First-principles data

According to r²SCAN, a Cu atom occupying a Si lattice site in 3C-silicon carbide (in its lowest form at each charge) (remark: the spin is unsure; not checked against measurements) has an acceptor ionization energy (0/-1) of 1.10 eV, a pressure coefficient of ε(0/-1) − E_V of 3 meV/GPa and a linear pressure coefficient of E_CBM − ε(0/-1) of -6 meV/GPa.
At the r²SCAN level, a P atom occupying an O lattice site in monoclinic hafnium oxide in P2₁/c (on the O site with 3 Hf neighbours at a mean 2.08 Å, net spin 1 μB at charge +2 and 0 μB at charge +1, in a metastable form at charge +1) (remark: it has rearranged away from the named sites; one charge is never the lowest (negative U); this method missed its lab check) shows an E(+2/+1) - E_VBM of 1.94 eV and an E_CBM - E(+2/+1) of 2.65 eV.
According to dielectric-dependent range-separated hybrid r2SCAN, substitutional vanadium (V on S) in free-standing 1L 2H-MoS₂ (remark: such values missed their lab check) has an E(+1/0) - E_VBM of 0.83 eV, a donor ionization energy (+1/0) of 1.93 eV, a CTL (+1/0) w.r.t. vacuum of -5.83 eV, an acceptor ionization energy (0/-1) of 2.16 eV, an E_CBM - E(0/-1) of 0.60 eV and a CTL (0/-1) w.r.t. vacuum of -4.50 eV.
At the r2SCAN with HSE06 band edges level, a Si atom occupying a F lattice site in rhombohedral yttrium oxyfluoride in R3̄m (remark: an unsure finite-size correction; the carriers may be the host's own; a charge may not be stable; the host's gap may be too narrow; the carriers probably lie mostly on the host's atoms) shows an E(-3/-4) - E_VBM of 6.23 eV and an E_CBM - E(-3/-4) of 0.41 eV.
At the rev-vdW-DF2 level, free-standing single layer of 2H-MoSe₂ with one Mo atom removed (remark: such values missed their lab check) shows an E(+1/0) - E_VBM of 0.05 eV, a donor ionization energy (+1/0) of 1.44 eV, a CTL (+1/0) w.r.t. vacuum of -5.48 eV, an acceptor ionization energy (0/-1) of 0.85 eV, an E_CBM - E(0/-1) of 0.65 eV and a CTL (0/-1) w.r.t. vacuum of -4.69 eV.
At the r²SCAN level, substitutional N on the O site in amorphous Ga-Zn-O (Ga:Zn = 5:1) (at an O site originally bonded to Ga at 1.87 Å, Ga at 1.93 Å, Ga at 1.95 Å) (remark: a learned potential made the glass; not checked against measurements, and a related check on crystals missed; one site in one model) shows an E(+1/-1) - E_VBM of 0.96 eV.
According to DD-r2SCAN, a vacancy of La in hexagonal La2O3 in P-3m1 (net spin 1 μB at charge 0 and 0 μB at charge -1, in a metastable form at charge 0) (remark: the same atoms are lower as another defect; the host itself traps this carrier about as well) has an acceptor ionization energy (0/-1) of 1.23 eV and an E_CBM - E(0/-1) of 4.81 eV.
According to DD-RSH-CAM, a Hf atom occupying an Al lattice site in 2H-aluminum nitride (remark: spin-orbit coupling matters here, and is left out; less sure for a partly filled d or f shell; a charge may not be stable; a lower state may be missing; this method missed its lab check) has an E(-1/-2) - E_VBM of 6.30 eV and an E_CBM - E(-1/-2) of 0.10 eV.
At the DD-r2SCAN level, Se on O's site in α-quartz SiO2 in P3221 (net spin 1 μB at charge -1 and 0 μB at charge -2, in a metastable form at charge -1) (remark: one charge is never the lowest (negative U)) shows an E(-1/-2) - E_VBM of 7.11 eV and an E_CBM - E(-1/-2) of 3.47 eV.
At the HSE level, an interstitial Ir atom in β-silicon nitride in P6₃/m (net spin 1 μB at charge -2 and 0 μB at charge -3, in a metastable form at charge -3) (remark: one charge is never the lowest (negative U)) shows an E(-2/-3) - E_VBM of 4.43 eV and an E_CBM - E(-2/-3) of 1.34 eV.
According to HSE, a W atom occupying a Hf lattice site in ordered Hf₀.₅Zr₀.₅O₂ in Pc (net spin 0 μB at charge +2 and 1 μB at charge +1) has an E(+2/+1) - E_VBM of 3.06 eV and an E_CBM - E(+2/+1) of 2.55 eV.
At the r2SCAN+rVV10 level, Ge on Sn's site in free-standing monolayer SnS (puckered) (remark: an unsure charge correction; such values missed their lab check) shows an E(+2/0) - E_VBM of -0.25 eV, an E_CBM - E(+2/0) of 2.12 eV and a CTL (+2/0) w.r.t. vacuum of -5.20 eV.
At the DD-RSH-CAM level, a F atom occupying a Se lattice site in 2H-tungsten diselenide (remark: this method missed its lab check) shows an E(+1/0) - E_VBM of 0.72 eV, a donor ionization energy (+1/0) of 0.79 eV, an acceptor ionization energy (0/-1) of 1.38 eV and an E_CBM - E(0/-1) of 0.13 eV.
According to r2SCAN with HSE06 band edges + a polaron self-interaction correction, an Y atom occupying a Sc lattice site in ordered Sc₀.₁₂₅Al₀.₈₇₅N in Cm (an ordered alloy) (remark: less sure for a partly filled d or f shell; the host's gap may be too narrow) has an E(+1/0) - E_VBM of 0.81 eV and a donor ionization energy (+1/0) of 4.54 eV.
According to rev-vdW-DF2, free-standing 2H-MoTe₂ monolayer with N replacing one Te atom and a neighbouring Te atom missing from the same plane (remark: such values missed their lab check) has an E(-1/-2) - E_VBM of 1.70 eV, an E_CBM - E(-1/-2) of -0.59 eV and a CTL (-1/-2) w.r.t. vacuum of -3.38 eV.
According to DD-PBE0 on r2SCAN geometries, an interstitial La atom in a-SiO₂ with an OH:Si ratio of 1:6 (mean over cells' lowest sites) (remark: not checked against measurements; the glass is a bond-switching model) has an E(+3/+1) - E_VBM of 4.58 eV.
According to DD-RSH-CAM, an As atom occupying an O lattice site in indium gallium zinc oxide in R3m (on the 3a site with 1 Ga + 3 Zn neighbours at a mean 1.98 Å) (remark: the host's gap may be too wide; this method missed its lab check) has an acceptor ionization energy (0/-1) of 3.54 eV and an E_CBM - E(0/-1) of 0.93 eV.
At the r²SCAN level, a vacancy of Zr in monoclinic ZrO2 in P21/c (net spin 1 μB at charge -1 and 0 μB at charge -2, in a metastable form at charge -1) (remark: one charge is never the lowest (negative U); this method missed its lab check) shows an E(-1/-2) - E_VBM of 1.25 eV and an E_CBM - E(-1/-2) of 2.90 eV.
According to r2SCAN+rVV10, fluorine adatom on free-standing single-layer 1T-HfS₂ (remark: the same atoms are lower as another defect; such values missed their lab check) has an E(+1/-1) - E_VBM of 0.03 eV, an E_CBM - E(+1/-1) of 1.59 eV and a CTL (+1/-1) w.r.t. vacuum of -6.67 eV.
At the r2SCAN+rVV10 with HSE06 band edges level, interstitial Fe in AlSb in F-43m (remark: a lower state may be missing; spin-orbit coupling matters here, and is left out; less sure for a partly filled d or f shell) shows an E(+1/0) - E_VBM of 0.94 eV, a donor ionization energy (+1/0) of 0.81 eV, an acceptor ionization energy (0/-1) of 1.63 eV and an E_CBM - E(0/-1) of 0.13 eV.
At the G0W0@r2SCAN + r2SCAN relaxation energies level, an interstitial B atom in magnesium aluminate spinel in Fd3̄m (remark: a lower state may be missing; the host's gap may be too narrow; not converged with the cell's size; not checked against measurements) shows an E(+1/0) - E_VBM of 6.15 eV.
At the HSE level, an interstitial Fe atom paired with an interstitial H atom in diamond cubic silicon in Fd3̄m (net spin 2 μB at charge +1 and 3 μB at charge 0, in a metastable form at charge 0) shows an E(+1/0) - E_VBM of 0.70 eV and a donor ionization energy (+1/0) of 0.44 eV.
At the G0W0@r2SCAN + r2SCAN relaxation energies level, a Re atom occupying a Ge lattice site in ordered Ge₀.₂₅Si₀.₇₅ in P4̄m2 (an ordered alloy) (remark: spin-orbit coupling matters here, and is left out; less sure for a partly filled d or f shell; not converged with the cell's size; not checked against measurements) shows an acceptor ionization energy (0/-1) of 0.38 eV.
According to r2SCAN+rVV10+SOC, vanadium on Zr's site in free-standing monolayer 1T-ZrS2 (remark: one charge is never the lowest in HSE06 (negative U); such values missed their lab check) has an E(+2/+1) - E_VBM of -0.53 eV, an E_CBM - E(+2/+1) of 2.03 eV, a CTL (+2/+1) w.r.t. vacuum of -7.29 eV, an E(+1/0) - E_VBM of 0.15 eV, a donor ionization energy (+1/0) of 1.34 eV and a CTL (+1/0) w.r.t. vacuum of -6.60 eV.
At the HSE level, Se substituting for N in free-standing single-layer h-BN (remark: such values missed their lab check) shows an E(+1/0) - E_VBM of 3.09 eV, a CTL (+1/0) w.r.t. vacuum of -3.47 eV, an acceptor ionization energy (0/-1) of 4.50 eV and a CTL (0/-1) w.r.t. vacuum of -2.07 eV.
According to HSE, a Hf atom occupying a Pb lattice site in PZT 50/50 in R3m (on the 3a site with 9 O neighbours at a mean 2.77 Å) (remark: a lower state may be missing; spin-orbit coupling matters here, and is left out; less sure for a partly filled d or f shell; the host's gap is unsure) has an E(+2/+1) - E_VBM of 3.05 eV and an E_CBM - E(+2/+1) of 0.88 eV.
At the DD-r2SCAN level, substitutional B paired with substitutional Mg in diamond (carbon) (in its lowest form at each charge) shows an E(+1/0) - E_VBM of 1.45 eV, a pressure coefficient of ε(+1/0) − E_V of 1 meV/GPa and a linear pressure coefficient of E_CBM − ε(+1/0) of 4 meV/GPa.
When GaAs (F-43m) is measured, the defect level above the valence band is 110 meV (for Mn, acceptor, approximate). When GaAs (zincblende, F-43m) is measured, the defect level above the valence band is 0.1 eV (for Mn, acceptor). At the HSE level, a Mn atom occupying a Ga lattice site in zinc-blende gallium arsenide in F4̄3m (net spin 4 μB at charge 0 and 5 μB at charge -1) (remark: depends on the cell's size) shows an acceptor ionization energy (0/-1) of 0.13 eV and an E_CBM - E(0/-1) of 1.22 eV.
At the HSE level, a Si atom occupying a Ti lattice site in tetragonal barium titanate in P4mm (remark: the perfect host is probably unstable at 0 K; the carriers may be the host's own; a charge may not be stable; the host's gap is unsure) shows an E(+2/0) - E_VBM of 0.74 eV and an E_CBM - E(+2/0) of 2.62 eV.
According to DD-RSH-CAM, an interstitial W atom in beta-gallium oxide (remark: a lower state may be missing; spin-orbit coupling matters here, and is left out; less sure for a partly filled d or f shell; an unsure finite-size correction; the host's gap may be too wide; this method missed its lab check) has an E(+6/+5) - E_VBM of 2.27 eV and an E_CBM - E(+6/+5) of 3.48 eV.
At the DD-PBE0 on r2SCAN geometries level, Ni interstitial in hydrogenated amorphous silicon nitride (a-SiN:H, 20 at.% H) (mean over cells' lowest sites) (remark: not checked against measurements; the glass is a bond-switching model; the guest binds to a flaw of the glass in some cells) shows an E(+2/+1) - E_VBM of 1.89 eV and an acceptor ionization energy (0/-1) of 3.56 eV.
At the DD-r2SCAN level, Pd on Ga's site in wurtzite GaN in P63mc (net spin 3 μB at charge 0 and 2 μB at charge -1) shows an acceptor ionization energy (0/-1) of 2.25 eV and an E_CBM - E(0/-1) of 1.44 eV.